Calculated properties

HSEsol gives TiNb3MoNi [I4/mmm] a theoretical band gap of 0.00 eV.

rVV10 gives the neutral Pd_Te defect (site 3 of 3) in PdTa2Te6 [C2/m] (27-atom supercell, elemental reference states) a formation energy of 0.97 eV.

r²SCAN gives the Bi_Se defect (next to 1 Cu and 2 Sb) in BaCu2Sb2Se6 [P-1] (1/18 substitution) a mean distance from the doped site to its 3 nearest neighbours of 2.906 Å and a change in volume per atom of -1.132 %.

r²SCAN predicts that the Cu_Rh defect in Ru5Rh2Al7 [P2/m] (1/4 substitution) has a density of states within about 0.4 eV of the Fermi level of 0.520 states/eV per atom.

HSE predicts that the Ir_Al defect in A15 V3Al (1/8 substitution) has a density of states within about 0.4 eV of the Fermi level of 0.692 states/eV per atom, a spin polarisation near the Fermi level of -33.20 % and a largest spin moment on one atom of 0.559 μB.

r2SCAN+D3(BJ)-ATM gives a (100) slab of imiterite Ag2HgS2 (11.6 Å thick film) a surface energy of 0.63 J/m2.

GGA-PBEsol gives Ba2Pd4SbS7 [P1] (middle dopant pair) (remark: doubtful: the reference from which the result counts may be unsound) an interaction energy of the pair (negative for attraction) of -0.725 eV.

r2SCAN+rVV10 gives the Ru_Pt defect in L12 MnPt3 (1/24 substitution) (remark: doubtful) a density of states within about 0.4 eV of the Fermi level of 0.684 states/eV per atom, a spin polarisation near the Fermi level of 14.99 %, a net spin moment of the cell of 33.22 μB and a largest spin moment on one atom of 4.095 μB.

GGA-PBEsol predicts that the Mo_Ta defect (site 2 of 2) in SrTa4O11 [P6322] (1/8 substitution) has a substitution energy of 3.82 eV.

optB88-vdW gives the neutral V_Au defect in Nb3Au [Pm-3n] (Au-rich case, periodic cell with 32 atoms) (remark: doubtful: it includes the strain energy of another functional's geometry) a formation energy of 3.16 eV.

r2SCAN+SOC gives the neutral V_Pd defect (site 3 of 4) in Ca2Pd9Bi [P4/mmm] (24-atom supercell, elemental reference states) (remark: doubtful: it includes the strain energy of another functional's geometry) a formation energy of 1.22 eV.

PET-OMat-S (machine-learned potential) predicts that MnCd6 [Cmcm] has an elastic Debye temperature of 181.5 K.